Simulation summary

Formula, Space group, System, Method, Remark, Mean electron effective mass [m_e], experiment
Sr2GeS3, "C2/c, No. 15", -, optB88-vdW, doubtful, 0.69, -
CaTiO3, Amm2, -, r2SCAN, -, 0.72, -
Pb4MgS2Se3, "R-3m, No. 166", -, r²SCAN+SOC, doubtful: the gap is so narrow that the bands may be inverted, 0.28, -
GeTeF6, "R-3, No. 148", -, mTASK, -, 0.35, -
C4H12Pb, "Pnma, No. 62", -, r²SCAN+D3(BJ), -, 0.57, -
orthorhombic potassium aluminate, -, +1.6% biaxial strain in the (001) plane, HSE06, -, 0.43, -
bismuth selenide, "P31c, No. 159", +1% biaxial strain in the (10-10) plane, PBEsol+D3(BJ), -, 0.25, "unstrained Bi2Se3 (trigonal, R-3m): electron mass = 0.15 m_e (density-of-states)"
CClN, "Pmmn, No. 59", at 4.5 GPa, r²SCAN+D3(BJ), -, 0.73, -
cubic pyrochlore calcium pyrotantalate, -, -, r2SCAN, -, 0.71, -
AlHf2NbO8, "I-4m2, No. 119", -, r2SCAN, -, 1.21, -
AlB2N3, "Cm, No. 8", -, rev-vdW-DF2, -, 0.97, -
C6H18SSi2, "C2/c, No. 15", at 6 GPa, EV93, -, 0.92, -
C18H14O2Se2, "P-1, No. 2", +0.75% biaxial strain in the (010) plane, rVV10, doubtful, 1.16, -
Ag2InGaO4, "P-3m1, No. 164", -, r²SCAN+D4, -, 0.32, -
zinc-blende beryllium telluride, -, +0.8% biaxial strain in the (111) plane, r2SCAN, -, 0.36, -
K4WO5, "I4, No. 79", "+2% biaxial strain in the (110) plane, other dimensions held", HSE06, -, 0.69, -